- delta-Ni<sub>5</sub>Ga<sub>3</sub>, top-surface normal (101), J ∥ [010], single crystal, p = 0, b > a setting: r2SCAN + a Boltzmann size-effect model (remark: not checked against measurements; its bulk resistivity comes from a calculation that missed its lab check) ρ(295 K) of a square wire, w = h = 5 nm 55.0 μΩ-cm, ρ(295 K) of a square wire, w = h = 10 nm 35.5 μΩ-cm, ρ(295 K) of a square wire, w = h = 20 nm 25.7 μΩ-cm
- gallium nitride (GaN), sodium replacing gallium (Na<sub>Ga</sub>), charge -1, spin 1/2, about Cs symmetry, nucleus: Ga with 4 N at 1.87 to 1.98 Å, 3.96 Å from the atom with the most spin, mean of 2 alike: PBEsol on HSE06 geometries (remark: the isotropic part lacks core polarization) ⁶⁹Ga isotropic hyperfine coupling -13.3 MHz, dipolar hyperfine coupling T(⁶⁹Ga) (A∥ = A<sub>iso</sub> + 2T) 0.15 MHz
- the reaction SiF3* → SiF2* + F* on Si-terminated tetragonal WSi2(112): harmonic transition-state theory on r2SCAN+rVV10//rev-vdW-DF2 (remark: the same calculation in rev-vdW-DF2 missed its lab check on barriers; the saddle has no imaginary mode on a rigid slab) log10 of the rate constant of the forward reaction in s⁻¹ at 200 °C 8.0, log10 of the rate constant of the forward reaction in s⁻¹ at 300 °C 8.7, log10 of the rate constant of the forward reaction in s⁻¹ at 400 °C 9.2, log10 of the reverse rate coefficient in s⁻¹ per surface site at 300 °C, for unit coverages of the reacting species 7.7
- m-HfO<sub>2</sub>(001) surface hydroxylated with 7.6 bridge-bonded OH per nm², reaction O-HfCl3* + H2O → O-HfCl2(OH)* + HCl (co-reactant's ligand exchange; following O-H* + HfCl4 → O-HfCl3* + HCl; the grafted Hf is bonded to two O and one OH of the surface; one surface proton has also moved), surface supercell of 1.06 nm²: rev-vdW-DF2//r2SCAN+rVV10 (remark: not checked against measurements) reactant adsorption energy (negative if bound) -1.05 eV, overall reaction energy, from separated reactants to separated products 0.31 eV, energy of reaction from isolated reactants to isolated products, at the best site identified -0.08 eV
- bare amorphous InGaZnO4, N atom (bonded to 2 C and In, and to In of the surface) of intact adsorbed In(NMe2)3, coverage 0.86 per nm²: PBEsol ΔSCF on r2SCAN+rVV10 geometries (remark: its lab check passed, but had no case like this; one small patch, and a learned potential made the glass) N 1s XPS peak position on a binding-energy scale zeroed at the adsorbate-free surface's vacuum level and calibrated with one measured line 404.24 eV
- the reaction Ru(chd)(CO)3* → Ru(chd)(CO)2* + CO* on Ru(0001) precovered with 5.0 O per nm², 1.59 nm² cell, chd: 1,3-cyclohexadiene: RPBE//rev-vdW-DF2 activation energy from the adsorbed reactant 0.06 eV, TS energy vs. gas-phase reactant -0.22 eV, coverage-induced shift of the transition-state energy from its clean-surface value, both relative to the gas phase 0.84 eV
- interstitial hydrogen in amorphous indium gallium zinc oxide (In:Ga:Zn = 1:3:6), q = -1, H–Zn = 1.69 Å, H–Ga = 1.74 Å, nearest O at 2.45 Å from H: r²SCAN (remark: a learned potential made the glass; this method's wavenumbers just missed their lab check) ω<sub>max</sub> of H (harmonic) 1468 cm⁻¹, Bader charge on H -0.46 e
- gas-phase reaction RhHI2 → RhI + HI: PBE0-D3(BJ) (remark: not checked against measurements; the saddle lies below the separated products; a ground state's spin is unsure; the products need a change of spin) enthalpy of activation at 298 K (one step) 114.8 kJ/mol, entropy of activation at 298 K and 1 bar (one step) 17 J/(mol K)
- amorphous SiO2 with 4.1 OH per nm², band of the antisymmetric deformation of CH3 bonded to N (the higher in wavenumber of 2 such; 2 modes per cell) at the reacting site after the step O-H* + O-Hf(NEtMe)3* → (O)2Hf(NEtMe)2* + HNEtMe (earlier: Hf(NEtMe)4 binds at O-H and loses NEtMe as HNEtMe), 1.5 nm² cell: GGA-PBEsol (remark: not checked against measurements; one small patch, and a learned potential made the glass; the product may have lower forms) absolute IR intensity A per cell (E-field perpendicular to the surface) 11 km/mol
- vacancy-compensated Co-doped Hf<sub>0.5</sub>Zr<sub>0.5</sub>O<sub>2</sub> (monoclinic, P21/c) with 9.38% Co on cation sites and 4.69% vacancies on O sites, σ = 0, single SQS configuration, Zr<sub>15</sub>Hf<sub>14</sub>Co<sub>3</sub>O<sub>61</sub>: r²SCAN (remark: not checked against measurements) calculated electronic band gap (counting any defect levels) 2.06 eV
- a-In-Zn-O (cation ratio In:Zn = 1:3), O atom (bonded to 1 In and 3 Zn; 3.39 Å from the defect) at an O vacancy holding one H (charge -1; as H on metal; the missing O was bonded to 4 Zn; nearest metals Zn at 1.3 Å, Zn at 1.7 Å, Zn at 1.7 Å, Zn at 2.8 Å and In at 3.3 Å): LAK on r2SCAN geometries (remark: such values missed their lab check; a learned potential made the glass; it may ionize in a larger cell; metals trap two of the electrons, and in HSE06 such forms are almost never as stable as charge +1; includes a lasting rearrangement of the glass) electric quadrupole coupling constant C_Q of the O-17 nucleus 1.31 MHz
- B–N bond cleavage in B(OH)<sub>2</sub>-NHSiH<sub>3</sub> (a cluster model of SiBN) by F⁻ in aqueous solution, 1 M etchant, 3 more waters treated explicitly, associative channel: r2SCAN-D4/SMD//B3LYP-D4 (remark: this method missed its lab check) Gibbs free energy of the reactant complex relative to the separated reactants at 25 °C 13.1 kJ/mol, ΔG<sub>TS1</sub> relative to the sum of the isolated reactants (B–F bond making, T = 25 °C) 56.4 kJ/mol, ΔG of the first intermediate (adduct) vs. separated reactants at 25 °C 39.3 kJ/mol, G(INT2, adduct) − G(separated reactants) at 25 °C 57.3 kJ/mol, TS3 free energy referenced to the free reactants (H transfer, 25 °C) 58.7 kJ/mol, relative Gibbs energy of intermediate 3 (adduct, 25 °C, separated reactants = 0) 58.1 kJ/mol
- the reaction CH3NH2* → CH3* + NH2* on Ni(111): rev-vdW-DF2 C-N separation at the saddle point for the dissociating bond 1.92 Å, ν‡ (magnitude of the imaginary frequency, fixed slab) 548 cm⁻¹, Q<sub>ads</sub>^TS (Bader, net) -0.07 e, ΔZPE‡ (forward) -0.14 eV
- zinc oxide (ZnO), aluminum replacing zinc (Al<sub>Zn</sub>): DD-RSH-CAM (remark: a further charge may be stable; this method missed its lab check) q<sub>max</sub> (stable charge states) 1 e, lower end of the stable charge-state range 0.00 e
- α-aluminum oxide (R-3c, no. 167), interstitial platinum (Pt<sub>i</sub>), q = 0: r²SCAN Bader effective charge of an individual Al atom at a distance of 3.4 Å from the defect center 2.51 e, Bader effective charge of an individual O atom at a distance of 3.6 Å from the defect center -1.67 e, Bader effective charge of an individual Al atom at a distance of 4.4 Å from the defect center 2.50 e, Bader effective charge of an individual Al atom at a distance of 4.6 Å from the defect center 2.50 e
- atomic Ir adsorbed on Ir(111) precovered with 5.8 O per nm², 1.03 nm² cell: optB88-vdW//rev-vdW-DF2 (remark: the same calculation in rev-vdW-DF2 missed its lab check on clean surfaces) formation energy relative to Ir(s) 1.38 eV, adsorption energy penalty vs. the clean surface (positive = weaker binding) -0.35 eV
- single Mg dopant replacing a host atom 3.1 Å under the W(100) surface: rev-vdW-DF2 (remark: this method missed its lab check on pure metals) substitutional formation energy E<sub>form</sub> (Mg supplied by solid magnesium, W removed to solid tungsten) 1.19 eV, E<sub>seg</sub> (vs. equivalent site 4.6 Å deep, negative when this site is preferred) -0.46 eV
- tmeda adsorbed on Co/Si-terminated CoSi(100), tmeda: tetramethylethylenediamine: r2SCAN+rVV10//rev-vdW-DF2 (remark: the same calculation in rev-vdW-DF2 missed its lab check; the slab's lower magnetic state isn't used) energy of adsorption (negative = exothermic) -2.29 eV, ΔE<sub>f</sub> (vs. CH<sub>4</sub>(g), NH<sub>3</sub>(g), H<sub>2</sub>(g)) 4.19 eV
- Si(100)-(2×1) with two Cl atoms per dimer, one at each end, surface Si atom (bonded to Cl and 2 Si, and to O of the adsorbate; 1.9 Å below the adsorbate-free surface's top heavy atom) beside reacted EtCOOH (inserted into a surface Si-Si bond), surface coverage 0.85 nm⁻²: r2SCAN ΔSCF on r2SCAN+rVV10 geometries (remark: other products may be lower) Si 2p3/2 XPS peak position on a binding-energy scale zeroed at the adsorbate-free surface's vacuum level and calibrated with one measured line 106.43 eV, binding energy offset of the silicon 2p3/2 photoemission peak from the substrate's own peak 1.51 eV, Si 2p3/2 XPS shift due to initial-state effects, measured from the substrate's own peak 0.94 eV, final-state relaxation term in BE(Si 2p3/2) − BE(substrate Si 2p3/2) 0.57 eV
- 4H-SiC(11-20) with H on all other sites, reaction SiF4(g) → SiF3* + F* (dissociative adsorption; SiF3 goes to the C atom and F to the Si atom) at two bonded surface atoms (bare Si and bare C), surface supercell of 1.07 nm²: r2SCAN+rVV10 (remark: not checked against measurements) reactant adsorption energy (negative if bound) -0.36 eV, reaction energy from separated reactants to product -2.80 eV
- the gas-phase dissociative electron attachment e⁻ + EtCOOH → CH3CH2CO2 + H⁻, parent molecule: propionic acid: r2SCAN-D4//ωB97X-D3(BJ) (remark: not checked against measurements) thermodynamic energy threshold E<sub>thr</sub> at 0 K 3.59 eV
- rhombohedral BTO, interstitial argon (Ar<sub>i</sub>): DD-RSH-CAM (remark: the carriers may be the host's own; a lower state may be missing; the guest may have taken a host atom's site; this method missed its lab check on levels) ZPL (e⁻ capture at q = +3) 3.81 eV, Franck–Condon shift for electron capture at charge +3 1.33 eV, mean phonon energy ħω for electron capture at q = +3 118 meV, classical nonradiative multiphonon (NMP) barrier for electron capture in charge state +3 1.16 eV, photoluminescence peak energy for radiative recombination of a conduction-band electron with the defect in charge state +3 2.48 eV, 300 K emission peak width (FWHM) for capture of a CBM electron by the +3 charge state 0.94 eV
- amorphous In-Ga-Zn-O (In:Ga:Zn = 5:1:6), In atom (with a share of the trapped electrons; neighbours O at 2.04, 2.10 and 2.25 Å; nearest metal Zn at 2.83 Å; 1.65 Å from the defect) at an O vacancy (charge 0; the missing O was bonded to 2 In and 2 Zn; nearest metals In at 1.6 Å, Zn at 1.8 Å, Zn at 2.1 Å, In at 2.3 Å and Ga at 3.7 Å): LAK on r2SCAN geometries (remark: such values missed their lab check, which had only other elements; a learned potential made the glass) nuclear quadrupole interaction constant C_Q(¹¹⁵In) 315 MHz, electric field gradient asymmetry parameter 0.77
- monoclinic (P21/c) HfO2 with Nd on 6.25% of the cation sites and compensating vacancies on 1.56% of the O sites, stress-free, one quasi-random Hf30Nd2O63 cell: r2SCAN+rVV10 monoclinic β angle 98.9 °, cell volume divided by the number of cation sites 34.74 Å3